Computed values

According to r²SCAN+D4, C6O3N6 [P63/m, No. 176] has a lattice energy of 85.8 kJ/mol.
According to rev-vdW-DF2, S2N2 [P21/c] has a lattice energy of 80.4 kJ/mol.